compound & symmetry & case & theory & remark & result & expt. \\
\hline
CeTi2O6 & P-31m & (11-20) surface, 5.1 Å film & MACE-MPA-0 (machine-learned potential) & - & surface energy 0.67 J/m2 & - \\
Pu2Pt2In & P4/mbm & (100) surface, 3.8 Å film & r2SCAN+SOC & not the ground state; doubtful: it includes the strain energy of another functional's geometry & surface energy 1.26 J/m2 & - \\
MoNb2Ta3 & Cmmm, orthorhombic & - & PET-OMAD-S (machine-learned potential) & - & volume 17.2 Å³/atom & - \\
CuAl2-type FeGe2 & - & - & DFT-r2SCAN & - & N(E) within ~0.4 eV of EF 0.404 states/eV per atom; near-EF spin polarization -5.13 %; highest spin magnetic moment among all atomic sites 1.993 μB & ordered moment = 1 μB (for Fe, 4.2 K, approximate) \\